Simulation summary

Task: estimate the DFT (PBEsol) result for the Zn₂Cd₂S₃Se (112̄0) surface (R3m) (4.0 Å film).
Answer: surface formation energy 0.34 J m⁻²